Formula, Space group, Theory, Remark, ΔE relative to the ZB phase [meV atom⁻¹]
tetragonal zinc(II) selenide, "P4/nmm, no. 129", PET-OMat-S (machine-learned potential), doubtful: it includes the strain energy of another functional's geometry, 172.4
wurtzite aluminum arsenide, -, GGA-PBE, -, 6.60